First-principles data

| compound | space group | case | theory | remark | result |
|---|---|---|---|---|---|
| ZnO (wurtzite), Al content 8.33% of cation sites, compensating cation vacancies 4.17% of cation sites | - | zero stress, single Zn42Al4O48 SQS, homogeneous polarization switching via the nonpolar h-BN-like phase | r2SCAN | - | c-axis spontaneous polarization, half the polarization change on switching 84.6 μC/cm2 |
| cubic AlP | F-43m | under (111)[-1-12] shear, all other stress components relaxed | RPBE | the same calculation in r2SCAN missed its lab check; in r2SCAN an instability sets in before the peak | τ_ideal (true shear stress, first peak) 13.1 GPa |
| Sn at an Ti site in a-Ti47N33O20 | - | mean across local environments, one per site | RPBE on r2SCAN geometries | not checked against measurements; a learned potential made the glass | site-substitution energy against elemental bulk Sn and Ti 5.10 eV |
| amorphous ternary oxide containing indium and gallium in a mole ratio of 1 to 2 | - | O atom (neighbours Ga at 1.81 Å (which has 4 O), Ga at 1.89 Å (6 O), In at 2.03 Å (5 O); 2.52 Å from the defect) at an O vacancy (charge 0; the missing O was bonded to 2 In and 2 Ga; nearest metals Ga at 1.8 Å, In at 1.8 Å, Ga at 2.2 Å, In at 2.8 Å and Ga at 3.5 Å), 1 eV broadening applied, energy calibrant: measured ZnO peak | r2SCAN with half a core hole | such values missed their lab check; a learned potential made the glass; includes a lasting rearrangement of the glass | O K-edge onset energy (σ = 0.25 Mb) 531.99 eV; O K-edge absorption centroid position in the 528–548 eV window 539.54 eV; oxygen K-edge absorption peak energy (1st of 2 peaks) 534.6 eV; O K-edge XAS peak position (peak 2 of 2) 539.7 eV |
| the (30-32)[1-210] symmetric tilt grain boundary in hcp Hf | - | - | PBEsol + Landauer transport | the same calculation in r2SCAN missed its lab check | area-normalized resistance 2.66 fΩ m²; R̄ 58.4 %; Landauer conductance per unit area 0.2197 ×10¹⁵ S/m² |
| zinc-blende ZnS | F-43m | vacancy of S next to interstitial H, charge +1, C2v symmetry, local vibrational mode: the 2nd highest of 3, a bend or wag of H across its bonds to Zn and Zn | PBEsol at r2SCAN's lattice | - | harmonic vibrational frequency (64-site supercell, single k-point) 764 cm⁻¹ |
| TaCl5 on aminated m-HfO2(001) with 3.8 nm⁻² of bridging NH2 and 3.8 nm⁻² of bridging OH | - | molecular adsorption, coverage 0.95 nm⁻² | rev-vdW-DF2//r2SCAN+rVV10 | not checked against measurements; partly dissociated, with a bond stretched by over 18%; the surface is metastable, as it has a lower form | adsorption energy, defined as E(adsorbate/surface) − E(surface) − E(free adsorbate) -1.52 eV |
| pristine Ta(110) | - | ordered monolayer of the phosphonic acid C10H6F17O3P (R-PO(OH)2 → RPO3* + H2, R = 1H,1H,2H,2H-perfluorodecyl), 2.61 molecules/nm², 1 per cell | BEEF-vdW on rev-vdW-DF2 geometries | not checked against measurements | SAM formation energy per molecule vs the unfunctionalized surface and gas-phase precursor (negative if exothermic) -4.33 eV; WF of the uncoated surface 5.01 eV |
| H interstitial near the Si(001) interface with HfSiO4 | - | 0.1 Å into the amorphous HfSiO4 from interface 2, the lower (001) face of Si against HfSiO4, bonded to 2 Si at charge +1, bonded to 1 Si at charge -1 | r2SCAN | one site in one model; the same calculation in HSE06 missed its lab check | defect effective U parameter centered on charge state 0 -0.04 eV |
| hexagonal Os | P6_3/mmc | unsupported (0001) film with a thickness of 0.65 nm, made, thickness: 3 atomic layers, adsorbate: F (ordered, top side only), coverage: 7.7 atoms/nm² | r2SCAN | this method missed its lab check on elements' work functions | average work function of the top and bottom surfaces 6.25 eV |
| boron-substituted rock-salt MgO with 2 Mg vacancies, 4 B for Mg per 16 formula units | - | most favorable arrangement found, cell and ions relaxed, space group Cm (No. 8), referred to pseudo-cubic axes a ≤ b ≤ c | PBEsol | not checked against measurements; the rock-salt cell is partly reconstructed | lattice parameter a 4.214 Å; lattice parameter b 4.214 Å; unit-cell dimension c 4.302 Å; cell volume divided by the number of formula units 19.10 Å3; max. cell-angle deviation from 90° 0.5 deg |
| shorted capacitor of wurtzite Al0.67Sc0.33N (0001) on Mo(110) and under Ti-ended TiN(111) | - | 8 cation planes thick, ordered alloy with zigzag chains of the rarer cation, bcc Mo and rock-salt TiN strained to fit the film, abrupt single-domain model, polarized toward the top interface, planes counted from the interface that the polarization points away from | r2SCAN+rVV10 | not checked against measurements; the top electrode is strained by up to 5.6% | average atoms-in-molecules (AIM) charge per cation in cation layer 7 2.22 e; average atoms-in-molecules (AIM) charge per cation in cation layer 8 1.74 e |
| hexagonal La2O3 | P-3m1 | substitutional Ge impurity at the La site neighboring a substitutional Hf impurity at the La site (Ge(La)–Hf(La)), ground-state structure at each charge state q | r2SCAN | not checked against measurements | lowest eigenvalue of the elastic dipole tensor in charge state +2, with the Fermi level at the VBM (positive for lattice expansion) -20.8 eV; elastic dipole tensor, middle principal component, q = +2, E_F at VBM, positive if the defect expands the lattice -17.1 eV; largest eigenvalue of the defect force-dipole tensor at charge +2, with the Fermi level at the valence band edge (positive when the defect expands the lattice) 4.5 eV |
| the reaction HCN* → CN* + H* on Al/Cu-terminated θ-CuAl2(101) | - | - | rev-vdW-DF2 | not checked against measurements | ΔE of reaction with adsorbates at infinite separation 0.42 eV |
| two-atom system of uncharged Ta and Pb in free space | - | most stable electronic state found | scalar-relativistic r2SCAN | - | excitation energy from the lowest to the next electron configuration found at 0.45 Å 0.48 eV; excitation energy from the lowest to the next electron configuration found at 0.5 Å 0.38 eV; excitation energy from the lowest to the next electron configuration found at 0.6 Å 0.22 eV; excitation energy from the lowest to the next electron configuration found at 0.7 Å 0.10 eV; excitation energy from the lowest to the next electron configuration found at 0.8 Å 0.17 eV; excitation energy from the lowest to the next electron configuration found at 0.9 Å 0.30 eV |
| wurtzite GaN | - | substitutional Mn impurity at the Ga site neighboring Be in an interstitial position (Mn(Ga)–Be(i)), charge +1, spin 5/2, about Cs symmetry, nucleus: Be with 3 N at 1.66 to 1.72 Å, 4 Ga at 2.27 to 2.61 Å and 1 Mn at 2.28 Å, part of the defect, 2.28 Å from the atom with the most spin | DD-PBE0 on HSE06 geometries | - | ⁹Be isotropic hyperfine interaction constant a 0.43 MHz; dipolar hyperfine coupling constant T of ⁹Be (A∥ = a_iso + 2T) -0.81 MHz; e²qQ/h (⁹Be) 1.80 MHz; Voronoi spin population of the atom 0.025 electrons |